First-principles data

[CCSD(T)//ωB97X-D3(BJ)] gaseous InH2(OH2), name: aquadihydridoindium (remark: not checked against measurements): VIE = 6.93 eV, adiabatic IP = 5.78 eV, vertical electron affinity EA_v = 0.51 eV, adiabatic EA (anion relaxes to weakly associated fragments) = 1.57 eV, vertical detachment energy of the anion (weakly bound fragments) = 2.27 eV